- yttrium rhodium phosphide Y2Rh5P2 (P4/mmm, tetragonal), V_Rh (q = 0) center (14-fold site), supercell size: 36 atoms: DFT-r2SCAN density of states within about 0.4 eV of the Fermi level 0.416 states/eV per atom
- Sn5Ge3Si4 (Pm, monoclinic), P_Sn center (site 5 of 5), 1/10 substitution: DFT (LDA) (remark: doubtful: it includes the strain energy of another functional's geometry) substitution energy 0.09 eV
- Sn5Ge4Si3 (P3m1): DFT-HSE06 theoretical gap between filled and empty levels 0.000 eV
- titanium monosulfide (P-6m2, hexagonal), N_S center, 1/18 substitution: DFT-r2SCAN substitution energy 1.46 eV
- molybdenum ruthenium germanide MoRuGe4 (P21/m, monoclinic), (010) face, 7.0 Å thin film: vdW-DF-C09 work function 4.52 eV
- calcium titanate (Imma, orthorhombic), S_O center (4-fold site), 1/24 substitution: DFT-PBEsol substitution energy 4.28 eV
- Ta2TiSi3C6 (P3m1, trigonal), B_C center (site 5 of 6), 1/18 substitution: BEEF-vdW (remark: doubtful: it includes the strain energy of another functional's geometry) substitution energy 1.28 eV
- NbW2Mo4 intermetallic (Fmmm, orthorhombic): DFT (LDA) density of states within about 0.2 eV of the Fermi level 0.485 states/eV per atom
- CrZrCN (R3m): DFT-PBEsol (remark: not the ground state) lattice constant a 3.140 Å, lattice constant c 14.59 Å, density 6.765 g/cm³, mean distance to the nearest neighbour 2.135 Å, shortest distance between two atoms 2.076 Å
- palladium(II) chloride, V_Cl (q = 0) center in a sheet, supercell size: 36 atoms: r²SCAN+rVV10 net spin moment of the cell 1 μB, largest spin moment on one atom 0.636 μB
- Pt2Au intermetallic (I4/mmm, tetragonal), (110) face, 7.9 Å thin film: DFT-PBEsol work function 5.65 eV
- magnesium palladium fluoride MgPdF6 (R-3, rhombohedral), (10-10) face, 4.3 Å thin film: DFT-HSE06 theoretical band gap 1.38 eV
- Sc2In2S (R-3m), (11-20) surface, 5.2 Å film: DFT-PBEsol density of states within about 0.2 eV of the Fermi level 0.985 states/eV per atom
- manganese cobalt telluride MnCoTe2 (P-4m2, tetragonal), two-dimensional crystal, layer number N = 1: DFT-HSE06 net magnetic moment 1.50 μB/atom
- calcium bismuth antimonide Ca8BiSb5 (I-4, tetragonal), Ca_i (q = 0) center, 28-atom cell, chemical potentials of the pure elements: DFT (LDA) (remark: doubtful: it includes the strain energy of another functional's geometry) formation energy -0.20 eV
- hafnium tin antimonide Hf5SnSb2 (I4/mcm, tetragonal): SevenNet-l3i5 (machine-learned potential) (remark: without LO-TO splitting) highest zone-center phonon frequency 210 cm-1
- MgCd5Se4Te2 (P3m1, trigonal), Cl_Se center (site 3 of 4), 1/12 substitution: DFT-r2SCAN (remark: doubtful) theoretical widest gap near the Fermi level 0.505 eV
- Ba5Ca intermetallic (P-62m, hexagonal), (10-10) face, 19.1 Å thin film: DFT-PBEsol (remark: doubtful: the cells may differ in a second way, such as a distortion that only some of them made, so their differences needn't come from the stated change) work function 2.39 eV
- WMoS2Se2, N substituting for S (next to 2 Mo and 1 W) in a sheet, 1 in 12: DFT-r2SCAN (remark: doubtful) electron affinity 4.86 eV
- chalcopyrite copper aluminum ditelluride: DFT-HSE06 bulk modulus 54 GPa
- Pt2CuAl intermetallic (P4/mmm, tetragonal), Li_Al center, doped with 25% lithium: DFT (LDA) density of states within about 0.4 eV of the Fermi level 0.394 states/eV per atom
- CuZn8 intermetallic (I4/mmm, tetragonal), (100) face, 8.0 Å thin film: rMS-RPBEl (remark: doubtful: it includes the strain energy of another functional's geometry) surface energy 0.88 J/m2
- CaPtAl2 intermetallic (R3m, rhombohedral), (11-20) face, 8.6 Å thin film: DFT-HSE06 (remark: doubtful: it includes the strain energy of another functional's geometry) surface energy 1.22 J/m2
- vesignieite (BaH2Cu3V2O10) (C2/m, monoclinic): DFT-PBEsol (remark: not the ground state; doubtful: two programs disagree under PBEsol) density of states within about 0.4 eV of the Fermi level 0.260 states/eV per atom, spin polarisation near the Fermi level -44.56 %